optB88-vdW//rev-vdW-DF2 gives CH3CO* → CH3C* + O* on Ru(10-15) (remark: the same calculation in rev-vdW-DF2 missed its lab check) an activation barrier relative to the adsorbed reactant of 0.59 eV.
r²SCAN predicts that a regular O atom near the interface of amorphous HfO2 on amorphous In2O3 (2.4 Å into the amorphous In2O3 from interface 1, total charge +1, reaction: O-H → H on another O, sought towards the channel's middle) (remark: one path at one site in one model; only H's modes are counted; not checked against measurements) has a vibrational zero-point term in the forward activation barrier for ¹H of -0.147 eV, a ΔE_ZPE‡ (forward, D) of -0.104 eV, a change in reverse barrier height due to zero-point energy, H case of -0.141 eV, a ΔE_ZPE,rev (D) of -0.100 eV, a zero-point energy of the products minus that of the reactants, with hydrogen of -0.006 eV and a zero-point energy correction to the reaction energy, with deuterium of -0.004 eV.
PBEsol (partly with r²SCAN force constants) + T-matrix and Boltzmann transport predicts that Si on As's site in zinc-blende GaAs in F-43m (charge -1, no free-carrier scattering, 1e20 defects/cm³) (remark: the same calculation in r2SCAN missed its lab check on dopants that give free carriers) has a mean phonon-defect scattering rate at 0.5 THz (mass perturbation only) of 0.0059 ns⁻¹, a mean phonon-defect scattering rate at 1 THz (mass perturbation only) of 0.11 ns⁻¹, a mean phonon-defect scattering rate at 1.5 THz (mass perturbation only) of 0.75 ns⁻¹, a mean phonon-defect scattering rate at 2 THz (mass perturbation only) of 4.1 ns⁻¹, a mean phonon-defect scattering rate at 3 THz (mass perturbation only) of 15 ns⁻¹ and a mean phonon-defect scattering rate at 4 THz (mass perturbation only) of 4.1 ns⁻¹.
RPBE predicts that W→Al substitution (W in place of Al) at the Σ3 (111)[1-10] symmetric tilt GB in CsCl-structure RhAl (A = 0.61 nm² per solute) (remark: not checked against measurements) has an E_seg at the most stable segregation site, relative to a substitutional site in bulk RhAl (negative if bound) of -0.44 eV.
HSE06 ΔSCF on r²SCAN+rVV10 geometries predicts that a C atom (in C8H21HfN2O2; bonded to 3 H and N; one of 2 alike) of the adsorbed product of the step O-Hf(NEtMe)3* + glycol → O-Hf(NEtMe)2(OCH2CH2OH)* + HNEtMe (earlier: Hf(NEtMe)4 binds at O-H and loses NEtMe as HNEtMe) on α-cristobalite SiO2(101) with 4.9 Q³ silanols/nm² (adsorbed at an areal density of 0.61/nm²) (remark: not checked against measurements; the product may have lower forms) has a C 1s core-level shift relative to C bonded to 3 H and one N in gas-phase Hf(NEtMe)4 of 0.17 eV.
transition-state theory on optB88-vdW//r²SCAN+rVV10 gives the reaction [C4H9O3P]H* + MoCl5 → [C4H9O3P]MoCl4* + HCl at a full inhibitor layer of butylphosphonic acid (bound by BuPO3H2 + OH* → PC4H10O3* + H2O; 4.7 per nm²) on amorphous Ta2O5 with 4.7 OH per nm² (1.27 nm² cell, gas at 10 Pa) (remark: not checked against measurements; an unconfirmed saddle; one patch of a glass that a learned potential made; the slab has a lower form; with estimated vibrations) an Arrhenius activation energy referenced to the adsorbed state at 400 °C of 2.36 eV, a lg(k/s⁻¹) for the reaction starting from the adsorbed state, 400 °C of -4.8 and a log10 of the fraction of impinging molecules that react at 400 °C of -16.4.
ωB97X-D3(BJ) gives gaseous Rh(cod)⁻ (singlet, anion of: (1,5-cyclooctadiene)rhodium) (remark: a ground state's spin is unsure) a ZPE of 4.866 eV.
transition-state theory on r²SCAN+rVV10 gives the reaction N-ZrCl3* + NH3 → N-ZrCl2(NH2)* + HCl (co-reactant's ligand exchange; following N-H* + ZrCl4 → N-ZrCl3* + HCl; the grafted Zr is bonded to one N and three NH2 of the surface) on β-Si3N4(0001) surface with 6.0 NH2/nm² and 6.0 NH/nm² (1.50 nm² supercell) (remark: this method missed its lab check on barriers; the products lie above the transition state; the saddle may be that of another motion) a log10 r (r in s⁻¹ per free site), from the gas phase at 1 Torr and 100 °C of -8.0, a log10 r (r in s⁻¹ per free site), from the gas phase at 1 Torr and 200 °C of -5.6, a log10 r (r in s⁻¹ per free site), from the gas phase at 1 Torr and 300 °C of -3.9, a log10 r (r in s⁻¹ per free site), from the gas phase at 1 Torr and 400 °C of -2.7, a common logarithm of the rate constant in s⁻¹ for the adsorbed reactant to cross the barrier at 100 °C of -4.5 and a common logarithm of the rate constant in s⁻¹ for the adsorbed reactant to cross the barrier at 200 °C of -0.9.